DFT results

When Ag1 Co4 Cu1 (#38) is calculated with DFT-PBEsol, the volume is 11.7 Å³/atom.